formula	space group	theory	cell volume per atom [Å³ per atom]
Hf1 Ru1 Ta6	Fmmm, no. 69	MACE-MPA-0 (machine-learned potential)	17.9